Simulation summary

When the second intermediate in the aqueous cleavage of the Si-Sb bond of SiH2(OH)-SbH2 (a cluster model of antimony-doped silicon) by NH2O⁻ (3 further explicit waters, etchant at 1 mol/L, associative path; at this point: with the bond broken and a new group on the center) is calculated with B3LYP-D4/C-PCM, the Si-Sb distance (bond to the leaving group) is 4.477 Å. We ran DD-PBE0 on HSE06 geometries on a defect pair of Si substituting for Al and Si substituting for Al in θ-alumina (space group C2/m) (charge +1, spin 1/2, on the Al site with 4 O at a mean 1.77 Å and the Al site with 4 O at a mean 1.77 Å, about Cs symmetry, nucleus: Al with 6 O at 1.86 to 2.00 Å, 3.31 Å from the atom with the most spin) (remark: this charge is never the stable one) and found that its quadrupole coupling eQVzz/h of ²⁷Al is 3.58 MHz and its net spin on the atom (in its Voronoi cell) is 0.018 electrons. When a defect pair of Zn substituting for Al and Zr substituting for Al in wurtzite aluminum nitride (charge +1, spin 1/2, about Cs symmetry, nucleus: Al with 4 N at 1.87 to 1.90 Å, 1.9 Å from the atom with the most spin) is calculated with DD-PBE0 on HSE06 geometries (remark: the isotropic part lacks core polarization), the isotropic ²⁷Al hyperfine coupling a is -24.2 MHz and the axial ²⁷Al hyperfine coupling b (A∥ = a + 2b) is 1.06 MHz. When Rh in solid solution in titanium (Ti) (space group P6₃/mmc) is calculated with RPBE on r²SCAN geometries (remark: the same calculation in r2SCAN missed its lab check on differences between solutes; this route is in doubt), the equilibrium activation energy of diffusion by vacancies, from its most stable site is 2.53 eV. When thermal ALD of HfSi on Si-terminated HfSi(210) (axes b < c < a) from HfF4, then SiH2Cl2 (doses: 10 Pa for 2 s then 100 Pa for 10 s, with 5 s purges) is calculated with a mean-field microkinetic model on rev-vdW-DF2 (worse than guessing on published processes) (remark: this model missed its lab check; some by-products' volatility is assumed; no growth of HfSi; that may be false, as this functional puts deposition too far uphill), the net Hf growth per cycle (300 °C) is 0.00 atoms/nm², the net Si growth per cycle (300 °C) is 0.00 atoms/nm², the net Hf growth per cycle (400 °C) is 0.022 atoms/nm² and the net Si growth per cycle (400 °C) is 0.045 atoms/nm². We ran PBEsol on HSE06 geometries on Cu on Zn's site next to Sn on Zn's site in wurtzite ZnO (space group P63mc) (charge +2, spin 1/2, about C1 symmetry, nucleus: Zn with 4 O at 1.93 to 2.06 Å, 3.32 Å from the atom with the most spin) (remark: the isotropic part lacks core polarization) and found that its isotropic ⁶⁷Zn hyperfine coupling a is -4.01 MHz and its axial ⁶⁷Zn hyperfine coupling b (A∥ = a + 2b) is 0.68 MHz. We ran r²SCAN+rVV10 on the etch step (*Ge)2(*GeH)GeCl + HCl(g) → (*Ge)2GeCl2 + *GeH2 (HCl breaking the Ge-Ge dimer bond) on germanium (100) surface in the 2×1 reconstruction with one hydrogen atom at each end of every dimer (A_cell = 1.28 nm²) and found that its Ge-Cl distance at the transition state (a bond that the reaction forms) is 3.23 Å, its Ge-H distance at the transition state (a bond that the reaction forms) is 1.79 Å, its Cl-H distance at the transition state (a bond that the reaction breaks) is 1.92 Å, its Ge-Ge distance at the transition state (a bond that the reaction breaks) is 3.12 Å and its lower bound on the transition state's imaginary frequency is 686 cm-1. When Os migration by the vacancy mechanism in Ta2C (space group P-3m1) (on Ta's site, paired with a vacancy of Ta) is calculated with DFT-r2SCAN, the Bader charge of Os (at the transition state) is -1.24 e, the magnetic moment of Os (at the transition state) is 0 μB, the relaxation volume (at the transition state) is -2.4 Å³, the shortest Os-Ta distance (at the transition state) is 2.44 Å and the shortest Os-C distance (at the transition state) is 3.14 Å. We ran RPBE//rev-vdW-DF2 on the reaction CH3CH(CH3)OH* → CH3CH(CH2)OH* + H* on Mo(110) precovered with 2.9 (CH3)3CN per nm² (1.75 nm² cell) (remark: the clean surface's cell may differ in width) and found that its energy of the transition state less that on the clean surface, both relative to the gas is 1.23 eV. We ran RPBE on r²SCAN geometries on the recoil ejection of Ta from the surface of bare cubic TaN(100) (Ta knocked outward at 0° to the surface normal, starting 0.35 Å below the highest atom, 5 Ta-N bonds to the substrate, 0.77 nm² supercell at 0 K) (remark: not checked against measurements) and found that its frozen-atom removal energy (to take neutral Ta far away with every atom frozen) is 8.29 eV. We ran RPBE ΔSCF on r²SCAN+rVV10 geometries on a C atom (in C3H9Si; bonded to 3 H and Si, and to Ru of the surface; one of 2 alike) of the adsorbed product of the step SiMe3(NMe2) → SiMe3* + NMe2* on pristine ruthenium (0001) substrate (surface coverage 0.99 nm⁻²) (remark: its lab check passed, but had no case like this; the product may have lower forms) and found that its core-level C 1s binding energy (from the Fermi level, calibrated to one measured line) is 283.80 eV. We ran PBE0-D3(BJ)//ωB97X-D3(BJ) on the vapor-phase ligand metathesis of SiHCl₃ with SiF₄ giving SiCl₃F and SiHF₃ (remark: not checked against measurements) and found that its reaction enthalpy at 298 K is 5.7 kJ/mol. We ran PBEsol ΔSCF on r²SCAN+rVV10 geometries on an F atom (bonded to Hf; one of 2 alike) of intact adsorbed HfF4 on bare Co(0001) (coverage 1.19 per nm²) (remark: not checked against measurements) and found that its core-level F 1s binding-energy shift (relative to F bonded to Hf in gaseous HfF4, after adding the adsorbate-free surface's work function) is -3.00 eV. We ran r²SCAN+rVV10//rev-vdW-DF2 on the reaction Ti(N(CH3)2)2Cl2* → Ti(N(CH3)2)2Cl* + Cl* on Si-terminated C49-TiSi2(021) (axes a < c < b) (remark: the same calculation in rev-vdW-DF2 missed its lab check; no saddle, as the path falls straight to the products) and found that its energy of the proposed path's top above the adsorbed reactant is 0.03 eV and its energy of the proposed path's top relative to the gas-phase reactant is -1.86 eV. When the nucleophilic cleavage by F⁻ of the Si–N bond in the SiF₃-NHSiH₃ cluster model of Si3N4 in aqueous media (4 extra explicit H2O, [etchant] = 1 M, associative pathway) is calculated with PBE0-D3(BJ)/SMD//B3LYP-D4 (remark: this method missed its lab check; the change with temperature is unreliable; ωB97M-V's Si-N barriers are far below those from measured etch rates), the log10 of the Eyring rate per bond in s⁻¹ (80 °C, 1 mol/L of etchant) is 6.6. We ran DFT-r2SCAN on an O atom (bonded to 3 In and 1 Zn; 3.27 Å from the defect) at interstitial H (charge -1; as a hydroxyl; nearest metals Zn at 2.5 Å, Zn at 2.6 Å, In at 2.7 Å, In at 2.8 Å and In at 2.9 Å) in amorphous In-Zn oxide (In:Zn = 2:1) (remark: such values missed their lab check; a learned potential made the glass; metals trap two of the electrons, and in HSE06 such forms are almost never as stable as charge +1; includes a lasting rearrangement of the glass; the sign means little, as η is near 1) and found that its quadrupole coupling C_Q of ¹⁷O is -1.65 MHz and its field-gradient asymmetry η is 0.96.